optB86b-vdW predicts that a neutral Se antisite on the S site (site 3 of 3) in ordered GeS₀.₃₇₅Se₀.₅Te₀.₁₂₅ (Pm, no. 6) (pure-element reservoirs, 32-atom supercell) (remark: doubtful: it includes the strain energy of another functional's geometry) has a formation energy of 0.3 eV.
DFT-PBEsol gives a neutral Cu vacancy (site 1 of 4) in intermetallic Pt₂AuCu₉ (P4/mmm, no. 123) (48-atom supercell) a density of states within about 0.4 eV of the Fermi level of 0.366 states/eV per atom.
r2SCAN+SOC gives a neutral Nb vacancy (site 5 of 5) in TaNb₁₄Sb (tantalum niobium antimonide) (P4/mmm, no. 123) (pure-element reservoirs, 32-atom supercell) (remark: doubtful: it includes the strain energy of another functional's geometry) a formation energy of 2.7 eV.
MS-PBEl gives the (0001) surface plane of ordered W₀.₆Mo₀.₄ (R3̄m, no. 166) (13.6 Å thick) a calculated band gap of 0.0 eV.
HSE12s predicts that Cd substituting for Al in ordered In₀.₆Al₀.₄P (C2/m, no. 12) (sublattice concentration 1/6) has a density of states within about 0.4 eV of the Fermi level of 0.377 states/eV per atom.
DFT-PBEsol predicts that the (010) surface plane of Ca₂ZrSnS₆ (calcium zirconium tin sulfide) (P2₁/c, no. 14) (3.5 Å thick) has an electron affinity of 4.4 eV.
hybrid DFT (HSE06) gives the (110) surface plane of CsO (cesium oxide) (Cmce, no. 64) (10.6 Å thick) an ionization energy of 2.7 eV.
DFT (r2SCAN) gives a nanosheet of HfZr₂Se₃Te₃ a lattice constant a of 3.891 Å, a lattice constant b of 20.31 Å and a height between the outermost atoms of 3.709 Å.
hybrid DFT (HSE06) gives the (110) surface plane of SiS₂ (Pna2₁, no. 33) (13.9 Å thick) a surface energy of 0.6 J/m2.
PET-OMat-S (machine-learned potential) predicts that a neutral Cu vacancy (site 1 of 2) in SrCu₃O₄ (strontium copper oxide) (P4/mmm, no. 123) (pure-element reservoirs, 32-atom supercell) has a formation energy of 1.5 eV.
HISS gives Er substituting for Y (next to 1 Ga and 7 Zn) in intermetallic Y₄Zn₃Ga (R3̄m, no. 166) (doped with 25% erbium) a density of states within about 0.4 eV of the Fermi level of 0.507 states/eV per atom, a spin polarisation near the Fermi level of 1.45 %, a net spin moment of the cell of 3.297 μB and a largest spin moment on one atom of 3.064 μB.
DFT (r2SCAN) gives the (100) surface plane of intermetallic Y₃Cu₂ (Cmmm, no. 65) (6.6 Å thick) a calculated band gap of 0.0 eV.
hybrid DFT (HSE06) predicts that the (101̄0) surface plane of Li₂NbF₆ (lithium niobium fluoride) (P3̄1m, no. 162) (8.6 Å thick) has a density of states within about 0.2 eV of the Fermi level of 0.544 states/eV per atom.
B3LYP predicts that a neutral N vacancy (site 3 of 8) in ordered In₀.₂₅Ga₀.₁₂₅Al₀.₆₂₅N (Cm, no. 8) (32-atom supercell) has a calculated gap between filled and empty levels of 0.000 eV.
DFT-PBEsol gives Cu substituting for Zn in intermetallic LaPt₄Zn (Cmmm, no. 65) (sublattice concentration 1/6) a substitution energy of 0.7 eV.
DFT (r2SCAN) predicts that the (10-10) surface of AuCrTe2 (R-3m) (10.3 Å film) has a surface energy of 0.5 J/m2.
optB88-vdW gives the (101̄0) surface plane of Zr₃CuAl₃Si₂ (zirconium copper aluminum silicide) (P6̄2m, no. 189) (11.6 Å thick) (remark: doubtful: it includes the strain energy of another functional's geometry) a surface energy of 1.9 J/m2.
DFT (r2SCAN) predicts that Ga₅Al₂As₄Sb₃ (P1, no. 1) has a calculated gap between filled and empty levels of 0.000 eV.
optB86b-vdW gives a neutral Sn vacancy (site 7 of 7) in Sn7Ge9 (P3m1) (48-atom cell, Ge-rich) (remark: doubtful: it includes the strain energy of another functional's geometry) a formation energy of 1.2 eV.
DFT-PBEsol gives the (100) surface plane of KFeAs (potassium iron arsenide) (P4/nmm, no. 129) (9.6 Å thick) a mean distance to the nearest neighbour of 2.593 Å, a distance between the film's outermost nuclei of 8.703 Å and a shortest distance between two atoms of 2.253 Å.
MS0 predicts that CdBe₂SeS₂ (Cc, no. 9) (remark: doubtful: it includes the strain energy of another functional's geometry) has a formation energy of -0.9 eV/atom.
DFT-PBEsol gives Te substituting for Se in Pd₃Se₄ (palladium selenide) (I4₁/amd, no. 141) (sublattice concentration 1/16) a density of states within about 0.4 eV of the Fermi level of 0.515 states/eV per atom.
GLLB-SC predicts that SrMg5Se2S4 (C2) has a hole mass (harmonic mean over directions) of 0.595 m_e.
DFT-PBEsol gives intermetallic Ti₆Co₅Cu (Immm, no. 71) a lattice constant a of 4.179 Å, a lattice constant b of 5.902 Å, a lattice constant c of 12.55 Å, a density of 6.926 g/cm³, a mean distance to the nearest neighbour of 2.538 Å and a shortest distance between two atoms of 2.527 Å.